Simulation summary

Task: estimate the r²SCAN+rVV10 result for the (1-10) surface of Pb2AuI7 in P-1.
Answer: surface energy 0.2 J/m2

Q: What does r²SCAN+D4 give for the (100) face of Sb$_{2}$TeS$_{5}$ in #63 (remark: perhaps lowered by a distortion)?
A: The surface energy is 0.2 J/m2.

Task: estimate the r²SCAN result for the (10$\bar{1}$7) face of Y$_{2}$Pt$_{3}$Cu in #166.
Answer: surface energy 1.6 J/m2

Q: What does r²SCAN give for the (10$\bar{1}$0) face of ReB2-type WB$_{2}$ in #194?
A: The surface energy is 3.3 J/m2.

Task: estimate the r²SCAN+rVV10 result for the (100) face of Ba$_{2}$LaBiO$_{6}$ in #12.
Answer: surface energy 1.1 J/m2

Q: What does r²SCAN give for the (111) face of CuPd$_{5}$S$_{8}$ in #216?
A: The surface energy is 0.6 J/m2.

Task: estimate the r²SCAN result for the (112) surface of Cu2GeTe2Se in Imm2.
Answer: surface energy 0.4 J/m2

Task: estimate the r²SCAN result for the (010) face of HfPtZn$_{2}$ in #63.
Answer: surface energy 1.2 J/m2

Task: estimate the r²SCAN result for the (10$\bar{1}$0) face of Ba$_{3}$Rh(CN)$_{3}$ in #176.
Answer: surface energy 0.5 J/m2

Task: estimate the r²SCAN result for the (211) face of Mg$_{4}$Al$_{6}$O$_{12}$Te in #217.
Answer: surface energy 1.6 J/m2

Task: estimate the r²SCAN result for the (201) face of Rb(O$_{2}$)$_{3}$ in #15 (remark: perhaps lowered by a distortion).
Answer: surface energy 0.1 J/m2

Q: What does r²SCAN give for the (310) face of HfNb$_{2}$Mo in #225?
A: The surface energy is 2.3 J/m2.

Q: What does r²SCAN give for the (010) surface of NbMoNi6 in Pmm2 (no spin)?
A: The surface energy is 2.8 J/m2.

Q: What does r²SCAN+rVV10 give for the (001) face of Cs$_{2}$AsTe$_{3}$ in #14?
A: The surface energy is 0.2 J/m2.

Q: What does r²SCAN give for the (102) face of TiCu$_{3}$ in #59?
A: The surface energy is 2.1 J/m2.

Task: estimate the r²SCAN result for the (112) surface of Ti2Ge in I4/mcm.
Answer: surface energy 2.0 J/m2

Task: estimate the r²SCAN result for the (101) surface of Pb2TmSbO6 in C2/c.
Answer: surface energy 1.0 J/m2

Task: estimate the r²SCAN+rVV10 result for the (111) face of Th$_{2}$Al in #140.
Answer: surface energy 1.5 J/m2

Task: estimate the r²SCAN result for the (001) face of La$_{2}$Cu$_{2}$Ga in #71.
Answer: surface energy 0.9 J/m2

Q: What does r²SCAN give for the (201) face of Tm$_{13}$In$_{2}$ in #12?
A: The surface energy is 1.1 J/m2.

Task: estimate the r²SCAN result for the (21-30) surface of Pd5AuIn3 in P63/mcm.
Answer: surface energy 1.3 J/m2

Q: What does RPBE give for the (30$\bar{3}$1) face of Pd$_{7}$B$_{3}$ in #186?
A: The surface energy is 1.3 J/m2.

Task: estimate the r²SCAN+rVV10 result for the (001) face of VS$_{3}$ in #11.
Answer: surface energy 0.2 J/m2

Q: What does r²SCAN+rVV10 give for the (0001) face of HfNb$_{2}$C$_{2}$ in #166?
A: The surface energy is 2.9 J/m2.